First-principles data

Calculations on a (110) thin film of NbRhAl<sub>2</sub> (about 8 Å thick (on the ordered crystal's own axes)) with DFT (PBEsol) yield a work function Φ of 4.4 eV.